First-principles data

LDA run on ScVC2 (space group P-6m2) finished: net magnetization = 0.00 μB/atom